Calculated properties

Compound & Symmetry & System & Theory & Remark & Result \\
\hline
La$_4$SbP$_2$S & #10 & - & DFT (PBEsol) & - & average DOS within approximately ±0.2 eV of the Fermi level 0.310 states/eV per atom; VRH shear modulus G 41.93 GPa; E$_{VRH}$ 105.8 GPa; Voigt-Reuss-Hill Poisson ratio ν$_{VRH}$ 0.261; longitudinal wave velocity of the polycrystalline aggregate 4.753 km/s; transverse sound velocity v$_t$ of the polycrystalline aggregate 2.702 km/s \\
La$_2$FeIn & #123 & - & r2SCAN meta-GGA & doubtful: it relaxed to a cell whose proportions differ from the given one's by over 8% & average DOS within approximately ±0.2 eV of the Fermi level 1.085 states/eV per atom; mean Fermi velocity ⟨v$_F$⟩ 2.641 10⁵ m/s; spin polarization around the Fermi energy -51.56 %; largest on-site spin moment 2.851 μ_B \\
V$_4$TiC$_5$ & #166 & at 6 GPa & MN15-L & - & average DOS within approximately ±0.2 eV of the Fermi level 0.339 states/eV per atom \\
hexagonal BaTiSe$_3$ & - & - & DFT-LDA & doubtful & average DOS within approximately ±0.2 eV of the Fermi level 0.376 states/eV per atom \\